DFT results

| crystal | symmetry | method | result |
|---|---|---|---|
| ordered InP0.6As0.4 | R-3m | SevenNet-0 (machine-learned potential) | elastic constant C44 41.04 GPa; Poisson's ratio (Hill average) 0.289; longitudinal speed of sound in a polycrystal 4.468 km/s; transverse speed of sound in a polycrystal 2.435 km/s; elastic Debye temperature 288.2 K |
| Ag2Cu4NiZn | P4/mmm | MACE-MPA-0 (machine-learned potential) | elastic constant C44 69.42 GPa; highest zone-centre vibration of the computed cell 208.5 cm⁻¹; energy of mixing from NiCu6Zn and NiAg6Zn in the P4/mmm structure 60.81 meV/atom; Poisson's ratio (Hill average) 0.343; longitudinal speed of sound in a polycrystal 4.310 km/s; transverse speed of sound in a polycrystal 2.107 km/s |
| TaNiCu | P-6m2 | EAM (force field) | elastic constant C44 40.84 GPa; Poisson's ratio (Hill average) 0.335; longitudinal speed of sound in a polycrystal 4.156 km/s; transverse speed of sound in a polycrystal 2.069 km/s; elastic Debye temperature 291.5 K |
| AlMoNbTi | P4mm | PET-OMat-S (machine-learned potential) | elastic constant C44 67.82 GPa; Poisson's ratio (Hill average) 0.307; longitudinal speed of sound in a polycrystal 5.968 km/s; transverse speed of sound in a polycrystal 3.147 km/s; elastic Debye temperature 410.4 K |
| CuLi2TaTe4 | P-42m | PBEsol | elastic constant C44 3.24 GPa; highest zone-centre vibration of the computed cell 371.1 cm⁻¹; Poisson's ratio (Hill average) 0.312; longitudinal speed of sound in a polycrystal 1.897 km/s; transverse speed of sound in a polycrystal 0.992 km/s; elastic Debye temperature 105.4 K |
| CuMg2Sc | I4/mmm | PET-OMat-S (machine-learned potential) | elastic constant C44 37.19 GPa; Poisson's ratio (Hill average) 0.287; longitudinal speed of sound in a polycrystal 5.175 km/s; transverse speed of sound in a polycrystal 2.827 km/s; elastic Debye temperature 347.7 K |
| CdI6Pb2 | P-31m | PET-OMAD-S+D3(BJ) (machine-learned potential) | elastic constant C44 8.55 GPa; Poisson's ratio (Hill average) 0.320 |
| K2PbSnAs2 | P3m1 | PET-MAD-S 1.6+D3(BJ) (machine-learned potential) | elastic constant C44 22.17 GPa; Poisson's ratio (Hill average) 0.241; longitudinal speed of sound in a polycrystal 3.302 km/s; transverse speed of sound in a polycrystal 1.928 km/s; elastic Debye temperature 202.2 K |
| P2SrZn2 | I4/mmm | SevenNet-0 (machine-learned potential) | elastic constant C44 3.09 GPa; Poisson's ratio (Hill average) 0.409 |
| Co4Ge6Zr | I-42m | SevenNet-l3i5 (machine-learned potential) | elastic constant C44 34.42 GPa; Poisson's ratio (Hill average) 0.360; longitudinal speed of sound in a polycrystal 4.746 km/s; transverse speed of sound in a polycrystal 2.219 km/s; elastic Debye temperature 300.0 K |
| ordered Mg0.25Hg0.5Zn0.25S | R3m | SevenNet-l3i5 (machine-learned potential) | elastic constant C44 14.50 GPa; Poisson's ratio (Hill average) 0.357; longitudinal speed of sound in a polycrystal 3.725 km/s; transverse speed of sound in a polycrystal 1.756 km/s; elastic Debye temperature 203.2 K |
| Ni3V | P6_3/mmc | MACE-MPA-0 (machine-learned potential) | elastic constant C44 86.22 GPa; Poisson's ratio (Hill average) 0.302; longitudinal speed of sound in a polycrystal 6.603 km/s; transverse speed of sound in a polycrystal 3.516 km/s; elastic Debye temperature 522.4 K |
| Al2C2Nb3Zr | P3m1 | PET-OMAD-S (machine-learned potential) | elastic constant C44 116.9 GPa; Poisson's ratio (Hill average) 0.224; longitudinal speed of sound in a polycrystal 6.735 km/s; transverse speed of sound in a polycrystal 4.018 km/s; elastic Debye temperature 537.9 K |
| ordered Cd0.2Zn0.8S0.2Se0.8 | I-4m2 | PET-MAD-S 1.6 (machine-learned potential) | elastic constant C44 34.34 GPa; Poisson's ratio (Hill average) 0.310; longitudinal speed of sound in a polycrystal 4.298 km/s; transverse speed of sound in a polycrystal 2.255 km/s; elastic Debye temperature 263.4 K |
| Co2Fe2Ni | I4mm | PET-OMat-S (machine-learned potential) | elastic constant C44 85.75 GPa; Poisson's ratio (Hill average) 0.349; longitudinal speed of sound in a polycrystal 5.056 km/s; transverse speed of sound in a polycrystal 2.434 km/s; elastic Debye temperature 364.5 K |
| Br6KMgSb | P312 | PET-OMat-S (machine-learned potential) | elastic constant C44 4.38 GPa; highest zone-centre vibration of the computed cell 233.7 cm⁻¹; Poisson's ratio (Hill average) 0.321; longitudinal speed of sound in a polycrystal 2.370 km/s; transverse speed of sound in a polycrystal 1.218 km/s; elastic Debye temperature 122.4 K |